H interstitial in 10:1:1 (In:Ga:Zn) amorphous In-Ga-Zn oxide, q = -1, hydroxyl site: O coordinated by In (2.08 Å), In (2.21 Å), In (2.43 Å), next O 1.53 Å away from H / r²SCAN (remark: a learned potential made the glass; this method's wavenumbers just missed their lab check) / harmonic O–H stretch wavenumber 2659 cm^-1 / oxygen–hydrogen bond length 1.017 angstrom / Bader charge on H 0.63 e
seventh transition state in the aqueous cleavage of the Si-N bond of SiH(NH2)2-NHSiH3 (a cluster model of hydrogen-rich nitride or polysilazane) by water (helped by H3PO4), 3 further explicit waters, etchant at 1 mol/L, associative path; at this point: H transfer / B3LYP-D4/C-PCM / interatomic distance r(Si-N) for the bond to the departing group 1.985 angstrom / absolute value of the imaginary frequency 990 cm^-1
gas-phase ion-pair formation e⁻ + MoO2Cl2(NHMe2) → MoO2Cl2⁻ + HNMe2⁺ + e⁻ / ωB97M-V//ωB97X-D3(BJ) (remark: not checked against measurements) / 0 K thermochemical threshold energy 6.34 eV
dipolar dissociation (DD) channel e⁻ + HfFCl2 → Cl⁻ + [HfFCl]⁺ + e⁻ (gas phase) / B2GP-PLYP-D3(BJ)//ωB97X-D3(BJ) (remark: not checked against measurements) / 0 K thermochemical threshold energy 9.23 eV